Computed values

hexagonal Ta₂W₃CN₄ (P6̄m2), (112̄0) in-plane biaxial strain of -2% by PBEsol -> calculated bandgap energy 0.00 eV
Ba₂SnGeS₄, two-dimensional crystal by PBE -> calculated bandgap energy 0.56 eV